DFT results

reaction Ti(CH3CH(CH3)O)4(NH3)* → Ti(CH3CH(CH3)O)4(NH2)* + H* on N/Ti-terminated TiN(100) | rev-vdW-DF2 (remark: this method puts whole depositions too far uphill) | surface reaction energy ΔE, each adsorbate in its own cell: 0.01 eV
extra Mo atom in organosilicate glass (SiCOH) with one methyl group to each Si, in the +1 charge state, mean over the most stable site of each cell | DFT (r2SCAN) (remark: the glass is a bond-switching model) | Bader charge of Mo: 1.28 e | M_tot: 3.7 μ_B
slab model of the monoclinic ZrO2 (111) surface (P21/c, free-standing, 5 cation layers), 1 × (O → 2 F) per face per cell, cell area 49 Å² | LDA on r²SCAN+rVV10 geometries (remark: not checked against measurements) | surface energy γ (mean of both faces, relative to the crystal and free HF and H2O at 0 K): 0.75 J m⁻² | formation energy relative to bulk monoclinic P21/c and gas-phase HF and H2O at 0 K: 231.4 meV per cation | formation energy of the F-substituted slab from the clean slab and HF with loss of H2O, per O replaced by 2 F (negative if favourable): -2.371 eV | abs. face-to-face vacuum-level offset: 0.00 eV
reaction 3 Ir(EtCp)(cod)(g) + 5 SiH4(g) → Ir3Si5(s) + 3 cyclo[C(CHCH3)CHCHCHCH](g) + 3 CHCCCH(g) + 6 C2H2(g) + 41/2 H2(g), cod: 1,5-cyclooctadiene | CCSD(T) with measured sublimation enthalpies and rev-vdW-DF2's formation energy of the solid | 298 K reaction enthalpy: 24.05 eV